DFT results

crystal  symmetry  system  expt.  method  remark  result
cubic Mn23C6  Fm-3m, No. 225  -  -  r2SCAN  doubtful  density of states N(E) averaged over approximately E_F ± 0.4 eV 0.751 states/eV per atom; spin polarisation near the Fermi level -3.40 %; largest atomic spin magnetic moment 3.126 μ_B
trigonal Ba2SrAu6  P-31m, No. 162  neutral Ba vacancy, 27 atoms per supercell  -  mBEEF  doubtful: the average over energy may be far from the value at the Fermi level itself, and can even change the other way  density of states N(E) averaged over approximately E_F ± 0.4 eV 0.278 states/eV per atom
MgPdAg4Au2  Fmmm  -  -  vdW-DF-C09  doubtful: it includes the strain energy of another functional's geometry  mixing energy relative to MgPdAu6 and MgPdAg6 in the I4/mmm structure 0.819 meV per atom
Ta3Al2C  P4132  Rh substituting for Al, 1 in 8  -  PBEsol0  doubtful  theoretical largest energy gap near the Fermi level 0.625 eV
Mg2ZnAl3Sb3Te3  Cm  -  -  WC  -  theoretical E_g 1.40 eV
monoclinic Cs4In2SeCl9  Cm, No. 8  near configuration  -  SCAN0  -  theoretical largest energy gap near the Fermi level 3.475 eV; theoretical ε(lowest unoccupied) − ε(highest occupied) 3.475 eV
trigonal Ca2LaGa6  P-31m, No. 162  neutral Ca vacancy, 54 atoms per supercell  -  PBEsol  -  mean outward relaxation of the nearest neighbours around the defect -0.059 Å; largest atomic shift in the host crystal 0.282 Å
trigonal HfTi3Al2C2  P3m1, No. 156  neutral interstitial C, 32 atoms per supercell  -  r2SCAN+SOC  -  density of states N(E) averaged over approximately E_F ± 0.4 eV 0.395 states/eV per atom
monoclinic Y3Ag8  C2/m, No. 12  (100) surface plane, film thickness 9.1 Å  -  HSE06  -  theoretical E_g 0.00 eV
rhombohedral indium(III) oxide (In2O3)  R-3, No. 148  (11-20) surface plane, film thickness 8.3 Å  bulk In2O3 (Ia-3): band gap = 2.7 eV  PBEsol  -  theoretical lowest direct band-gap energy E_dir 1.092 eV
monoclinic MoAl5  C2/c, No. 15  -  -  r2SCAN  -  density of states N(E) averaged over approximately E_F ± 0.4 eV 0.252 states/eV per atom
tetragonal Zr2MnRh  P4/mmm, No. 123  (110) surface plane, film thickness 11.3 Å  -  HSE06  -  theoretical E_g 0.00 eV